Calculated properties

crystal  symmetry  theory  remark  result
tetragonal Ca2GaSbO6  P4/mmm  DFT (PBE)  doubtful  hole effective mass mh* harmonically averaged over directions 1.208 m_e
tetragonal MgSnS2  P4mm  rev-vdW-DF2  -  formation energy from the elements -0.80 eV atom⁻¹